Q: What does r²SCAN give for SrPtIn₄ (110) (space group Cmcm, orthorhombic) (t_film = 13.2 Å)?
A: The mean NN distance is 2.867 Å, the height difference between the highest and lowest nuclei in the film is 12.21 Å and the shortest interatomic distance is 2.662 Å.

Task: estimate the r²SCAN result for the (100) surface of WCo2Ni (space group I-4m2) (5.3 Å film) (remark: doubtful).
Answer: mean NN distance 2.457 Å, height difference between the highest and lowest nuclei in the film 3.730 Å and shortest interatomic distance 2.412 Å

Q: What does r²SCAN give for MgPt₂Ga (10-10) (space group P6₃/mmc, hexagonal) (t_film = 11.0 Å)?
A: The mean NN distance is 2.572 Å, the height difference between the highest and lowest nuclei in the film is 9.612 Å and the shortest interatomic distance is 2.471 Å.

Task: estimate the r²SCAN result for MgIrGe (10-10) (space group P-62m, hexagonal) (t_film = 5.7 Å).
Answer: mean NN distance 2.524 Å, height difference between the highest and lowest nuclei in the film 4.715 Å and shortest interatomic distance 2.420 Å

Q: What does r²SCAN give for Ti₄Pd₄Au₃ (001) (space group I4/mmm, tetragonal) (t_film = 15.7 Å)?
A: The mean NN distance is 2.702 Å, the height difference between the highest and lowest nuclei in the film is 14.24 Å and the shortest interatomic distance is 2.662 Å.

Q: What does HSE06 give for Cd₂ZnSe₃ (010) (space group Imm2, orthorhombic) (t_film = 12.6 Å)?
A: The mean NN distance is 2.520 Å, the height difference between the highest and lowest nuclei in the film is 10.76 Å and the shortest interatomic distance is 2.437 Å.

Q: What does r²SCAN+D3(BJ) give for an atomically thin sheet of ordered WS₁.₅Te₀.₅ (space group Cm, monoclinic) (layer count 1)?
A: The mean NN distance is 2.454 Å, the distance between the outermost atomic planes is 3.496 Å, the a is 3.260 Å and the unit cell dimension b is 5.608 Å.

Q: What does HSE06 give for delafossite ScAgO₂ (11-20) (space group R-3m, rhombohedral) (t_film = 8.0 Å)?
A: The mean NN distance is 2.034 Å, the height difference between the highest and lowest nuclei in the film is 6.344 Å and the shortest interatomic distance is 1.985 Å.